Computed values

| compound | system | theory | remark | nuclear quadrupole coupling constant C_Q of ¹⁷O [MHz] |
|---|---|---|---|---|
| a-In–Ga–Zn–O with cation ratio In:Ga:Zn = 3:2:1 | O atom (bonded to 1 In, 1 Ga and 1 Zn; 3.21 Å from the defect) at interstitial H (charge +1; as a hydroxyl; nearest metals Ga at 2.5 Å, In at 2.7 Å, Zn at 2.8 Å, Ga at 3.1 Å and In at 3.1 Å) | HSE06 on r2SCAN geometries | such values missed their lab check; a learned potential made the glass; includes a lasting rearrangement of the glass | 6.31 |
| a-Ga-Zn-O (cation ratio Ga:Zn = 1:1) | O atom (bonded to 2 Ga and 2 Zn; 3.73 Å from the defect) at an O vacancy holding one H (charge -1; as H on metal; the missing O was bonded to 1 Ga and 3 Zn; nearest metals Zn at 1.7 Å, Zn at 1.9 Å, Ga at 2.2 Å, Zn at 2.6 Å and Ga at 3.2 Å) | LAK on r2SCAN geometries | such values missed their lab check; a learned potential made the glass; metals trap two of the electrons | 2.33 |